Simulation summary

We ran ωB97M-V/SMD//B3LYP-D4 with no outer waters on the aqueous equilibrium [Hf(OH)2(H2O)6]²⁺ + C5H8O2 ⇌ [Hf(C5H7O2)(OH)(H2O)4]²⁺ + 3 H2O (ligand, in any protonation state: acetylacetonate) (remark: not checked against measurements, and ωB97M-V/SMD's mean absolute error on binding constants is 8.1 log units) and found that its log10 of the equilibrium constant at 25 °C is 8.5 and its standard Gibbs energy of reaction at 25 °C is -48.6 kJ/mol.
When the aqueous equilibrium [ZrF2(OH)2(H2O)2] + HF + H2O ⇌ [ZrF3(OH)(H2O)4] is calculated with PBE0-D3(BJ)/SMD//B3LYP-D4 with 12 explicit outer waters (remark: not checked against measurements, and ωB97M-V/SMD's mean absolute error on binding constants is 1.8 log units), the log10 of the equilibrium constant at 25 °C is 2.0.
When the aqueous equilibrium [VO(OH)3] + H3PO4 + H2O ⇌ [VO2(H2PO4)(H2O)3] (ligand, in any protonation state: phosphate) is calculated with ωB97M-V/SMD//B3LYP-D4 with 12 explicit outer waters plus a DLPNO-CCSD(T) correction found without them (remark: not checked against measurements, and ωB97M-V/SMD's mean absolute error on binding constants is 1.8 log units; a large T1 diagnostic), the log10 of the equilibrium constant at 25 °C is 8.3.
When the exchange reaction H₄SiO₄ + [SiO(OH)₃]⁻ ⇌ H₂O + [Si(H₂SiO₄)(OH)₃]⁻ in aq. solution (ligand, in any protonation state: silicate) is calculated with LC-ωPBE-D3(BJ)/SMD//B3LYP-D4 with no outer waters (remark: not checked against measurements, and ωB97M-V/SMD's mean absolute error on binding constants is 8.1 log units), the log10 of the equilibrium constant at 25 °C is 3.4.
We ran LC-ωPBE-D3(BJ)/SMD//B3LYP-D4 with no outer waters on the exchange reaction HF + [CrO₂F₂(OH)]⁻ ⇌ H₂O + [CrO₂F₃]⁻ in aq. solution (remark: not checked against measurements, and ωB97M-V/SMD's mean absolute error on binding constants is 8.1 log units) and found that its log10 of the equilibrium constant at 25 °C is 6.0.
When Ta(C₂H₃O₂)(OH)₄(H₂O) + C₂H₄O₂ = Ta(C₂H₃O₂)₂(OH)₃ + 2 H₂O (aqueous) (ligand, in any protonation state: acetate) is calculated with r²SCAN-D4/SMD//B3LYP-D4 with 12 explicit outer waters (remark: not checked against measurements, and ωB97M-V/SMD's mean absolute error on binding constants is 1.8 log units), the log10 of the equilibrium constant at 25 °C is -1.9.
When the aqueous equilibrium [TaO(OH)3(H2O)2] + C2H5NO2 ⇌ [TaO(C2H4NO2)(OH)2(H2O)] + 2 H2O (ligand, in any protonation state: glycinate) is calculated with r²SCAN-D4/SMD//B3LYP-D4 with no outer waters (remark: not checked against measurements, and ωB97M-V/SMD's mean absolute error on binding constants is 8.1 log units), the log10 of the equilibrium constant at 25 °C is 5.0.
We ran ωB97M-V/SMD//B3LYP-D4 with no outer waters on the exchange reaction C₂H₄O₂ + [Sb(OH)₄]⁻ ⇌ H₂O + [Sb(C₂H₃O₂)(OH)₃]⁻ in aq. solution (ligand, in any protonation state: acetate) (remark: not checked against measurements, and ωB97M-V/SMD's mean absolute error on binding constants is 8.1 log units) and found that its log10 of the equilibrium constant at 25 °C is 7.6 and its standard Gibbs energy of reaction at 25 °C is -43.6 kJ/mol.
We ran ωB97M-V/C-PCM//B3LYP-D4 with no outer waters and a literature proton hydration energy on the exchange equilibrium [PtCl₂(OH)₄]^2- + Cl^- + H^+ <=> [PtCl₃(OH)₃]^2- + H₂O in aqueous medium (remark: not checked against measurements, and ωB97M-V/SMD's mean absolute error on binding constants is 8.1 log units) and found that its log10 of the equilibrium constant at 25 °C is 11.0.
We ran r²SCAN-D4/SMD//B3LYP-D4 with 12 explicit outer waters on the aqueous equilibrium [SiO2(OH)2]²⁻ + C2H2O4 ⇌ [Si(C2O4)(OH)4]²⁻ (ligand, in any protonation state: oxalate) (remark: not checked against measurements, and ωB97M-V/SMD's mean absolute error on binding constants is 1.8 log units) and found that its log10 of the equilibrium constant at 25 °C is 5.0.
We ran ωB97M-V/SMD//B3LYP-D4 with 12 explicit outer waters plus a DLPNO-CCSD(T) correction found without them on the exchange reaction HF + [B(OH)₄]⁻ ⇌ H₂O + [BF(OH)₃]⁻ in aq. solution (remark: not checked against measurements, and ωB97M-V/SMD's mean absolute error on binding constants is 1.8 log units) and found that its log10 of the equilibrium constant at 25 °C is 5.3.
We ran r²SCAN-D4/SMD//B3LYP-D4 with no outer waters on the aqueous ligand substitution [MoF₃(OH)(H₂O)₂] + HF → [MoF₄(H₂O)₂] + H₂O (remark: not checked against measurements, and ωB97M-V/SMD's mean absolute error on binding constants is 8.1 log units; a structure keeps a stray imaginary mode) and found that its log10 of the equilibrium constant at 25 °C is 4.3.
When the aqueous equilibrium [NbO(OH)3(H2O)2] + C4H6O6 ⇌ [Nb(C4H4O6)(OH)3(H2O)] + 2 H2O (ligand, in any protonation state: L-tartrate) is calculated with ωB97M-V/SMD//B3LYP-D4 with no outer waters (remark: not checked against measurements, and ωB97M-V/SMD's mean absolute error on binding constants is 8.1 log units), the log10 of the equilibrium constant at 25 °C is 6.5 and the standard Gibbs energy of reaction at 25 °C is -37.3 kJ/mol.
We ran LC-ωPBE-D3(BJ)/SMD//B3LYP-D4 with no outer waters on As(OH)₃ + C₂H₂O₄ = As(C₂O₄)(OH) + 2 H₂O (aqueous) (ligand, in any protonation state: oxalate) (remark: not checked against measurements, and ωB97M-V/SMD's mean absolute error on binding constants is 8.1 log units) and found that its log10 of the equilibrium constant at 25 °C is 0.1.
We ran ωB97M-V/C-PCM//B3LYP-D4 with no outer waters on the exchange reaction HF + [TeOF₄(OH)]⁻ ⇌ H₂O + [TeOF₅]⁻ in aq. solution (remark: not checked against measurements, and ωB97M-V/SMD's mean absolute error on binding constants is 8.1 log units) and found that its log10 of the equilibrium constant at 25 °C is 1.5.
When the aqueous complexation equilibrium VO₂(H₂O)₄⁺ + C₂H₂O₄ = VO(C₂HO₄)(OH)(H₂O)₂⁺ + 2 H₂O (ligand, in any protonation state: oxalate) is calculated with ωB97M-V/SMD//B3LYP-D4 with 12 explicit outer waters plus a DLPNO-CCSD(T) correction found without them (remark: not checked against measurements, and ωB97M-V/SMD's mean absolute error on binding constants is 1.8 log units; a species often fell apart among outer waters), the log10 of the equilibrium constant at 25 °C is -6.9.
We ran ωB97M-V/C-PCM//B3LYP-D4 with no outer waters and a literature proton hydration energy on the reaction of [MoO₃(OH)]⁻ with Cl⁻ and H⁺ in water to give [MoO₃Cl]⁻ and H₂O (remark: not checked against measurements, and ωB97M-V/SMD's mean absolute error on binding constants is 8.1 log units) and found that its log10 of the equilibrium constant at 25 °C is 2.0.
We ran r²SCAN-D4/SMD//B3LYP-D4 with no outer waters on the aqueous equilibrium [WO2(OH)2(H2O)2] + C6H6O ⇌ [WO2(C6H5O)(OH)(H2O)2] + H2O (ligand, in any protonation state: phenolate) (remark: not checked against measurements, and ωB97M-V/SMD's mean absolute error on binding constants is 8.1 log units) and found that its log10 of the equilibrium constant at 25 °C is -1.9.
We ran r²SCAN-D4/SMD//B3LYP-D4 with 12 explicit outer waters on the aqueous ligand substitution [Hf(OH)₄(H₂O)₂] + H₄SiO₄ → [Hf(H₃SiO₄)(OH)₃(H₂O)₂] + H₂O (ligand, in any protonation state: silicate) (remark: not checked against measurements, and ωB97M-V/SMD's mean absolute error on binding constants is 1.8 log units) and found that its log10 of the equilibrium constant at 25 °C is 3.4.
When the aqueous ligand substitution [WOF(OH)₂(H₂O)₂] + HF → [WOF₂(OH)(H₂O)₂] + H₂O is calculated with ωB97M-V/SMD//B3LYP-D4 with 12 explicit outer waters (remark: not checked against measurements, and ωB97M-V/SMD's mean absolute error on binding constants is 1.8 log units), the log10 of the equilibrium constant at 25 °C is 1.9 and the standard Gibbs energy of reaction at 25 °C is -10.6 kJ/mol.
We ran ωB97M-V/C-PCM//B3LYP-D4 with no outer waters and a literature proton hydration energy on the exchange equilibrium [GeCl₃(OH)₃]^2- + Cl^- + H^+ <=> [GeCl₄(OH)₂]^2- + H₂O in aqueous medium (remark: not checked against measurements, and ωB97M-V/SMD's mean absolute error on binding constants is 8.1 log units) and found that its log10 of the equilibrium constant at 25 °C is 3.3.
We ran r²SCAN-D4/SMD//B3LYP-D4 with no outer waters on the aqueous equilibrium [RuF3(OH)(H2O)2] + HF ⇌ [RuF4(H2O)2] + H2O (remark: not checked against measurements, and ωB97M-V/SMD's mean absolute error on binding constants is 8.1 log units) and found that its log10 of the equilibrium constant at 25 °C is 1.3.
When the exchange reaction C₂H₂O₄ + [VO₂(OH)₂]⁻ ⇌ H₂O + [VO₂(C₂O₄)(H₂O)]⁻ in aq. solution (ligand, in any protonation state: oxalate) is calculated with DLPNO-CCSD(T)/CBS//B3LYP-D4 plus ωB97M-V/SMD solvation with no outer waters (remark: not checked against measurements, and ωB97M-V/SMD's mean absolute error on binding constants is 8.1 log units; a large T1 diagnostic), the log10 of the equilibrium constant at 25 °C is 10.0.
We ran r²SCAN-D4/SMD//B3LYP-D4 with 12 explicit outer waters on Hf(OH)₄(H₂O)₂(aq) + H⁺ + HSO₄⁻ = Hf(SO₄)(OH)₂(H₂O)₃(aq) + H₂O (ligand, in any protonation state: sulfate) (remark: not checked against measurements, and ωB97M-V/SMD's mean absolute error on binding constants is 1.8 log units) and found that its log10 of the equilibrium constant at 25 °C is 8.6.